With r2SCAN+rVV10, we obtain for a Nd<sub>3</sub>TaO<sub>7</sub>(101) slab (No. 63) (remark: may be polar) a surface energy of 1.5 J/m².
With r2SCAN+rVV10, we obtain for the (100) surface of Ba3Sn2 (P43212) a surface energy of 0.7 J/m².